2H-MoTe2 (P63/mmc) with Nb on 12.5% of the Mo sites (1.6×10²¹ cm⁻³), bulk layered crystal, periodic array of neutral dopants, at the undoped r2SCAN+rVV10 lattice, no spin-orbit coupling / TASK on r2SCAN+rVV10 geometries (remark: not checked against measurements) / spin splitting at the top of the valence band (E$_{minority}$ − E$_{majority}$): 0.067 eV